Compound & Symmetry & Method & Resistivity at 300 K of a square wire 8 nm wide in r2SCAN [μΩ cm] \\
\hline
SrPdPtH$_3$ & I4mm & r2SCAN & 40.8 \\
hexagonal Ni$_3$Sn & - & r2SCAN & 13.9 \\
BaIr$_2$Ge$_2$ & I4/mmm & r2SCAN & 28.7 \\
CoAlSb & F$\bar{4}$3m & r2SCAN & 22.0 \\
MgPd$_6$Pb & Fm$\bar{3}$m & r2SCAN & 34.9 \\
HfTaRe$_2$ & Fm$\bar{3}$m & r2SCAN & 17.2 \\
ScNbB$_4$ & P6/mmm & r2SCAN & 24.2 \\
ordered Sr$_{0.5}$Ca$_{0.5}$Rh$_2$ & F$\bar{4}$3m & r2SCAN & 111.6 \\
YThB$_2$N$_2$ & Amm2 & r2SCAN & 16.7 \\
NbMo$_2$Ge & P4$_2$/mmc & r2SCAN & 37.9 \\
Sc3Be8P8 & P-3m1 & r2SCAN & 43.0 \\
CaCu2Si & P63/mmc & r2SCAN & 18.0 \\
Ti$_3$Au$_2$C$_2$ & R$\bar{3}$m & r2SCAN & 51.0 \\
Na4IrGe & P4/nmm & r2SCAN & 31.1 \\
CsCl-type MgRh & Pm-3m & r2SCAN & 12.3 \\
V$_3$IrB$_4$ & P$\bar{6}$m2 & r2SCAN & 37.3 \\
ScPd3H2 & I4/mmm & r2SCAN & 26.1 \\
RbCo$_2$P$_2$ & I4/mmm & r2SCAN & 23.2 \\
Sc$_2$NS & R$\bar{3}$m & r2SCAN & 36.3 \\
half-Heusler MgCuSb & F$\bar{4}$3m & r2SCAN & 80.0 \\
MgPtH & P4/mmm & r2SCAN & 8.0 \\
L12 ZrPt$_3$ & Pm$\bar{3}$m & r2SCAN & 45.7 \\
BaAg2SnAs & I4mm & r2SCAN & 51.5 \\
CaNiGeH & P4/nmm & r2SCAN & 27.6 \\
LuThP$_2$ & P4/mmm & r2SCAN & 27.9 \\
YAlC & Cmcm & r2SCAN & 40.4 \\
LiPt$_2$Zn & P4/mmm & r2SCAN & 18.0 \\
Li$_2$Pt$_2$B & Pbam & r2SCAN & 37.2 \\
NaCl-type ZrAs & - & r2SCAN & 48.1 \\
Na$_2$Li$_2$PdH$_4$ & I4/mmm & r2SCAN & 48.4 \\
Ca$_2$Pt$_2$Cd & Immm & r2SCAN & 19.7 \\
NbS & P$\bar{6}$m2 & r2SCAN & 18.7 \\